DFT results

An O atom (bonded to 1 In, 1 Ga and 1 Zn; 3.97 Å from the defect) at interstitial H (charge -1; as a hydroxyl; nearest metals Zn at 2.5 Å, Zn at 2.6 Å, In at 2.7 Å, Ga at 3.0 Å and Zn at 3.0 Å) in amorphous multicomponent oxide with In, Ga and Zn cations in a mole ratio of 1:3:6 was studied in LAK on r2SCAN geometries (remark: such values missed their lab check; a learned potential made the glass; it may ionize in a larger cell; metals trap two of the electrons, and in HSE06 such forms are almost never as stable as charge +1; includes a lasting rearrangement of the glass), where its oxygen-17 quadrupolar coupling C_Q equals 5.04 MHz.
Within binary-encounter-Bethe (BEB) theory on Hartree-Fock orbitals with an ωB97M-V threshold, gaseous GaCl3(AsH3) (name: (arsine)trichlorogallium) (remark: not checked against measurements) is found to have a total electron-impact ionization cross section Q_ion(12 eV) of 0.148 Å², a total electron-impact ionization cross section Q_ion(15 eV) of 2.02 Å², a total electron-impact ionization cross section Q_ion(20 eV) of 6.13 Å², a total electron-impact ionization cross section Q_ion(30 eV) of 11.5 Å², a total electron-impact ionization cross section Q_ion(50 eV) of 15.6 Å² and a total electron-impact ionization cross section Q_ion(70 eV) of 16.3 Å².